DFT results

Task: estimate the DFT (PBEsol) result for LaZnSi (space group No. 109).
Answer: lowest optical phonon at the zone centre (negative if imaginary) 98.50 cm⁻¹, resistivity from phonons at 300 K (in the basal plane) 118.4 μΩ cm, resistivity from phonons at 300 K (along c) 111.5 μΩ cm, electron-phonon coupling constant λ 1.016 and electrons' mean free path at 300 K 1.992 nm

Task: estimate the SevenNet-0 (machine-learned potential) result for ZrZnIn2 (space group P4/mmm) (at 1.5 GPa).
Answer: lowest optical phonon at the zone centre (negative if imaginary) 88.29 cm⁻¹

Task: estimate the SOGGA result for Sr2CaGaN3 (space group No. 123).
Answer: lowest optical phonon at the zone centre (negative if imaginary) 76.64 cm⁻¹

Q: What does DFT (PBEsol) give for TiAuIn2 (space group No. 123) (ε_[001] = -1.2%, uniaxial)?
A: The lowest optical phonon at the zone centre (negative if imaginary) is 59.18 cm⁻¹.

Q: What does optB88-vdW give for VIr2Rh (space group P4/mmm) (+2% biaxial strain in the (110) plane)?
A: The lowest optical phonon at the zone centre (negative if imaginary) is 55.08 cm⁻¹.

Q: What does DFT-LDA give for 3R-MoS2 (space group No. 160) (ε_[1-100] = -1%, uniaxial)?
A: The lowest optical phonon at the zone centre (negative if imaginary) is 295.0 cm⁻¹.

Q: What does DFT (PBEsol) give for TiNb3 (space group No. 129)?
A: The lowest optical phonon at the zone centre (negative if imaginary) is 27.96 cm⁻¹.

Q: What does MACE-MPA-0 (machine-learned potential) give for TiFe2Cr (space group P4/mmm)?
A: The lowest optical phonon at the zone centre (negative if imaginary) is 147.5 cm⁻¹.

Q: What does rVV10 give for 4H-SnS2?
A: The lowest optical phonon at the zone centre (negative if imaginary) is 28.46 cm⁻¹.

Q: What does GFN1-xTB (tight binding) give for Pb5Se4Te (space group R-3m)?
A: The lowest optical phonon at the zone centre (negative if imaginary) is -53.92 cm⁻¹.

Task: estimate the r2SCAN meta-GGA result for TiCoGe (space group No. 189) ([11-20] axis strained by -3.6%, remaining dimensions unchanged).
Answer: lowest optical phonon at the zone centre (negative if imaginary) 37.67 cm⁻¹

Q: What does DFT (PBEsol) give for VIrGa (space group I4mm)?
A: The lowest optical phonon at the zone centre (negative if imaginary) is 149.4 cm⁻¹, the resistivity from phonons at 300 K (in the basal plane) is 43.59 μΩ cm, the resistivity from phonons at 300 K (along c) is 24.40 μΩ cm, the electron-phonon coupling constant λ is 0.521 and the electrons' mean free path at 300 K is 4.229 nm.

Q: What does r2SCAN+D3(BJ)-ATM give for K3Ta2NbO9 (space group No. 164)?
A: The lowest optical phonon at the zone centre (negative if imaginary) is -102.2 cm⁻¹, the mean electronic relative permittivity is 5.167, the long-wavelength refractive index (mean over directions) is 2.273 and the birefringence (extraordinary less ordinary index) is -0.002.

Task: estimate the r2SCAN meta-GGA result for Na2TiCrS4 (space group No. 10).
Answer: lowest optical phonon at the zone centre (negative if imaginary) 124.4 cm⁻¹

Task: estimate the DFT (PBEsol) result for zincblende SiC (+1% (110) biaxial strain).
Answer: lowest optical phonon at the zone centre (negative if imaginary) 763.2 cm⁻¹

Q: What does r2SCAN meta-GGA give for ordered Cs0.25K0.25Rb0.5MgAs (space group No. 107)?
A: The lowest optical phonon at the zone centre (negative if imaginary) is 61.72 cm⁻¹, the mean electronic relative permittivity is 6.013 and the long-wavelength refractive index (mean over directions) is 2.452.

Task: estimate the PET-OMAD-S (machine-learned potential) result for AuMgCu2 (space group No. 123).
Answer: lowest optical phonon at the zone centre (negative if imaginary) 119.2 cm⁻¹

Task: estimate the DFT (PBEsol) result for Sc2SbTe (space group No. 123).
Answer: lowest optical phonon at the zone centre (negative if imaginary) 47.72 cm⁻¹, resistivity from phonons at 300 K (in the basal plane) 26.63 μΩ cm, resistivity from phonons at 300 K (along c) 22.79 μΩ cm, electron-phonon coupling constant λ 0.308 and electrons' mean free path at 300 K 6.908 nm

Q: What does r2SCAN meta-GGA give for GeC (space group No. 136)?
A: The lowest optical phonon at the zone centre (negative if imaginary) is 77.36 cm⁻¹, the mean lattice thermal conductivity at 300 K is 203.2 W/(m K), the lattice thermal conductivity across the c axis at 300 K is 179.3 W/(m K), the lattice thermal conductivity along the c axis at 300 K is 251.0 W/(m K) and the mean lattice thermal conductivity at 300 K with a single isotope of each element is 311.2 W/(m K).

Task: estimate the PET-OMAD-S (machine-learned potential) result for Y3Au2 (space group No. 65).
Answer: lowest optical phonon at the zone centre (negative if imaginary) 38.47 cm⁻¹

Task: estimate the SevenNet-l3i5 (machine-learned potential) result for BaCdPt2Ga (space group No. 119).
Answer: lowest optical phonon at the zone centre (negative if imaginary) 42.81 cm⁻¹

Q: What does r2SCAN+D3(BJ) give for SeOF2 (space group No. 11) (4 GPa)?
A: The lowest optical phonon at the zone centre (negative if imaginary) is 89.65 cm⁻¹.

Q: What does r2SCAN meta-GGA give for Na2SrPbBr6 (space group R3) (on the lattice of Na2SrPbCl6)?
A: The lowest optical phonon at the zone centre (negative if imaginary) is 41.88 cm⁻¹, the mean electronic relative permittivity is 3.549, the long-wavelength refractive index (mean over directions) is 1.884 and the birefringence (extraordinary less ordinary index) is -0.033.

Task: estimate the PET-MAD-S 1.6 (machine-learned potential) result for Sn5S2Se2Te (space group R3m).
Answer: lowest optical phonon at the zone centre (negative if imaginary) 28.31 cm⁻¹

Q: What does DFT-LDA give for V3Mn (space group No. 123)?
A: The lowest optical phonon at the zone centre (negative if imaginary) is 184.6 cm⁻¹.

Task: estimate the PET-OMAD-S (machine-learned potential) result for Ta2NbIr (space group No. 40).
Answer: lowest optical phonon at the zone centre (negative if imaginary) 99.36 cm⁻¹

Q: What does DFT (PBEsol) give for BeO (space group No. 223) (15 GPa)?
A: The lowest optical phonon at the zone centre (negative if imaginary) is 301.2 cm⁻¹, the mean lattice thermal conductivity at 300 K is 72.19 W/(m K) and the mean lattice thermal conductivity at 300 K with a single isotope of each element is 72.38 W/(m K).
As measured, BeO (P63mc) at ambient pressure has a thermal conductivity of 210 W/(m K) (300 K).

Task: estimate the r2SCAN meta-GGA result for NbPtSi2 (space group No. 129).
Answer: lowest optical phonon at the zone centre (negative if imaginary) 68.66 cm⁻¹

Task: estimate the HISS result for CaPtSiGe2 (space group No. 107).
Answer: lowest optical phonon at the zone centre (negative if imaginary) 110.8 cm⁻¹

Q: What does r2SCAN+D3(BJ)-ATM give for Ba4N2HCl (space group No. 166)?
A: The lowest optical phonon at the zone centre (negative if imaginary) is 26.68 cm⁻¹, the mean electronic relative permittivity is 5.330 and the long-wavelength refractive index (mean over directions) is 2.309.

Task: estimate the MACE-MPA-0 (machine-learned potential) result for BaHfAs2O8 (space group No. 12).
Answer: lowest optical phonon at the zone centre (negative if imaginary) 11.07 cm⁻¹

Task: estimate the DFT (PBEsol) result for CoNiZnSi (space group No. 216).
Answer: lowest optical phonon at the zone centre (negative if imaginary) 192.0 cm⁻¹